crystal & symmetry & system & theory & remark & result & expt. \\
\hline
Sb2 Se2 Te1 & - & two-dimensional crystal, biaxial strain ε_∥ = +1.5% & PET-OMAD-S (machine-learned potential) & without LO-TO splitting & highest zone-center phonon 190 cm-1 & - \\
Ga3Al3As5Sb & P3m1 & +1% biaxial strain in the (0001) plane & GFN1-xTB (tight binding) & - & energy relative to the unstrained cell 1.711 meV/atom; mean in-plane stress, positive in tension 1.156 GPa & - \\
Pt1 S4 Sn1 & P2/m & under biaxial strain of +1% in the (100) plane & PET-OMat-S+D3(BJ) (machine-learned potential) & - & energy relative to the unstrained cell 2.211 meV/atom; mean in-plane stress, positive in tension 1.773 GPa & - \\
SrTiO3 & Amm2 & on the lattice of BaTiO3 & GW (G0W0 from PBE) & - & computed band gap 4.28 eV & SrTiO3 (perovskite): band gap 3.2 eV (n-type anode, band-gap light photon energy) \\